Calculated properties

PBE run on LiSbSe2 (space group No. 8) finished: formation energy = -0.63 eV per atom
HSE06@PBE run on ordered Cd0.5Zn0.5Te (space group No. 160), (11-20) slab, 6.8 Å film finished: calculated band gap = 2.25 eV
LDA run on PbGeO3 (space group C2/m), (001) surface, 13.4 Å film finished: ionization energy = 5.72 eV
rev-vdW-DF2 run on AsP3 (space group R-3m) (remark: doubtful: differences from other cells or methods may come from unequal k-meshes, smearings or other settings) finished: elastic constant C44 = 62.24 GPa